| compound | symmetry | theory | electric field gradient Vzz at Cr [×10²¹ V/m²] | electric field gradient asymmetry η at the chromium nucleus | magnitude of the Cr quadrupole coupling constant [MHz] | highest Cr NQR frequency [MHz] | electric field gradient Vzz at As [×10²¹ V/m²] | electric field gradient asymmetry η at the arsenic nucleus |
|---|---|---|---|---|---|---|---|---|
| Ca2CrAsO6 | No. 11 | r2SCAN+U | -8.34 | 0.01 | 30.2 | 15.1 | 12.4 | 0.03 |